First-principles data

CrSb3S8 [R-3m, rhombohedral], 2D sheet, 1 ML by HSE03 → largest atomic spin magnetic moment 2.846 μ_B
MgMn5O8 (magnesium manganese oxide) [I-4m2, tetragonal] by SCAN+rVV10 (remark: not the ground state) → largest atomic spin magnetic moment 4.427 μ_B
double perovskite barium holmium niobate by PBEsol → largest atomic spin magnetic moment 3.837 μ_B
TiVO4 (titanium vanadium oxide), (110) thin film, ~14 Å slab cut parallel to {112} of the tetragonal parent structure, with S occupying the outermost O sites by r²SCAN → largest atomic spin magnetic moment 1.246 μ_B
Ca3CoMnO6 (calcium cobalt manganese oxide) [R-3c, rhombohedral] by PBEsol → largest atomic spin magnetic moment 2.568 μ_B
Cs2ScCoBr6 (cesium scandium cobalt bromide) [P-3m1, trigonal], (10-10)-oriented surface, 13.1 Å thick film by PBEsol → largest atomic spin magnetic moment 1.856 μ_B
Li2NbVSe4 (lithium niobium vanadium selenide) [P-6m2, hexagonal], (11-20)-oriented surface, 8.6 Å thick film by PBEsol (remark: doubtful) → largest atomic spin magnetic moment 0.810 μ_B
Sr2CuO2Cl [R-3m], S substituting for Cl, 1 in 4 by r²SCAN (remark: doubtful: the run may have ended in a false, metastable or unconverged electronic or spin state) → largest atomic spin magnetic moment 0.196 μ_B
Co-Ag-Al compound CoAg3Al3 [R3m, rhombohedral], (11-20)-oriented surface, 5.7 Å thick film by r²SCAN → largest atomic spin magnetic moment 1.865 μ_B
ErMnO3 [Pnma], (100) surface, 8.2 Å film by PBEsol (remark: doubtful) → largest atomic spin magnetic moment 2.867 μ_B
CdCo2F6 [P-31m], (10-10) surface, 4.5 Å film by HSEsol → largest atomic spin magnetic moment 2.614 μ_B
LaCu2F6 (lanthanum copper fluoride) [C2/m, monoclinic], (110)-oriented surface, 14.7 Å thick film by PBEsol → largest atomic spin magnetic moment 0.462 μ_B